Crystal & Symmetry & Case & experimental value & Theory & Remark & Result \\
\hline
CoCu & P-6m2 & -1% uniaxial strain along [11-20] & - & GGA-PBEsol & - & cell parameter along the c axis 4.190 Å; density 9.303 g/cm3; average distance from each atom to its closest neighbor 2.436 Å; minimum distance from Co to its nearest neighbors 2.436 Å; first-shell Co bond distance (max.) 2.531 Å; average transverse strain 0.317 % \\
CsCu4As3 & P4/mmm & - & - & r²SCAN & doubtful & cell parameter along the c axis 10.08 Å \\
Ni$_{9}$GaAl$_{2}$ & P4/mmm & +3% uniaxial strain along [100] & - & LDA & - & cell parameter along the c axis 10.35 Å; density 8.457 g/cm3; average distance from each atom to its closest neighbor 2.437 Å; minimum distance from Ga to its nearest neighbors 2.438 Å; first-shell Ga bond distance (max.) 2.492 Å; average transverse strain -1.135 % \\
rhodochrosite (manganese carbonate) & R-3c, #167 & +1% equibiaxial strain in (10-10) & unstrained MnCO3 (calcite type, R-3c): a = 4.773, c = 15.642 Å; unstrained MnCO3 (hexagonal, R-3c): density = 3.7 g/cm³ (298 K) & r²SCAN & - & cell parameter along the c axis 15.67 Å; density 3.696 g/cm3; average distance from each atom to its closest neighbor 1.471 Å; minimum distance from O to its nearest neighbors 1.292 Å; first-shell O bond distance (max.) 1.293 Å; perpendicular strain ε$_{⊥}$ along the (10$\bar{1}$0) normal -0.808 % \\